compound & symmetry & case & method & mean NN distance [angstrom] & mean distance d_avg of the 6 nearest atoms from the Hg site [angstrom] \\
\hline
Hg3S2Se & P-3m1 & on the lattice of Pb3S2Se & PBEsol & 2.966 & 2.984 \\